DFT results

With DFT (r2SCAN), we obtain for the (100) SiO₂ surface in P2₁/c (terminated by O over Si) an outer atoms move out from slab middle (O) of -0.14 Å.
With DFT (r2SCAN), we obtain for the (31-1) surface of Sr2ZnRuO6 in C2/m (ending in O over O) a surface energy of 0.9 J/m2.
Calculations on V_S in AgGaSeS in I2₁2₁2₁ with r2SCAN with HSE06 band edges yield an emission width at 300 K (hole capture at charge -1) of 0.25 eV.
Calculations on F_O in C₁₅H₁₃ClN₂O₂S in P-1 (site 2i at 0.43 0.43 0.11) with r2SCAN+rVV10 with HSE06 band edges yield a unpaired electrons (charge +1) of 0.00, a unpaired electrons (charge 0) of 1 and a unpaired electrons (charge -1) of 0.00.